At the r2SCAN+rVV10 level, amorphous Si91B9 oxynitride with 68% N (remark: a learned potential made the glass) shows a density of 2.817 g/cm3, an E-modulus of 195.766 GPa, a mean cation coordination number of 3.935, an average bond length of 1.693 Å and a per-atom formation energy of -1.553 eV per atom.